When Sn₂CSi₅ (P4̄2m) is calculated with SevenNet-0 (machine-learned potential), the compression modulus is 75 GPa.